Computed values

| Compound | Symmetry | Case | Theory | Remark | Isotropic hfcc a(³¹P) [MHz] | Axial hyperfine parameter b of phosphorus-31 (with A∥ = a + 2b) [MHz] |
|---|---|---|---|---|---|---|
| zinc-blende GaP | F-43m | vacancy of Ga next to interstitial H, charge -1, spin 1/2, about Cs symmetry, nucleus: P with 3 Ga at 2.35 to 2.36 Å, with the most spin | PBEsol on HSE06 geometries | the isotropic part lacks core polarization; in a test radical the isotropic part was over 25% off the all-electron value | 291 | 144 |
| zinc-blende indium phosphide | #216 | P_In-Si_In pair, charge +2, spin 1/2, about Cs symmetry, nucleus: P with 1 Si at 2.28 Å and 2 In at 2.62 Å, with the most spin | HSE06 | the isotropic part lacks core polarization | 755 | 120 |
| beta-Si3N4 | P63/m | P on Si's site next to Ti on Si's site, charge 0, spin 1/2, about C1 symmetry, nucleus: P with 4 N at 1.58 to 1.67 Å, part of the defect, 3.01 Å from the atom with the most spin | DD-PBE0 on HSE06 geometries | the isotropic part lacks core polarization | 109 | 5.18 |
| 4H-SiC | P63mc | P on C's site next to P on Si's site, 4H polytype, charge +1, spin 1/2, on the hexagonal site of C and the quasi-cubic site of Si, about Cs symmetry, nucleus: P with 3 Si at 2.15 to 2.17 Å and 1 P at 2.20 Å, part of the defect, 2.2 Å from the atom with the most spin | DD-PBE0 on HSE06 geometries | this charge is never the stable one; the isotropic part lacks core polarization | 359 | 20.3 |